Formula  System  Method  Remark  Switching barrier [meV per 5-atom cell]
monolayer Al₂Se₂Te in the α-In₂Se₃ structure with atomic sequence Se–Al–Te–Al–Se from bottom to top  uniform polarization reversal at fixed lattice  LDA  not checked against measurements; the gap closes away from the polar form, so it's sensitive to the k-mesh  29.00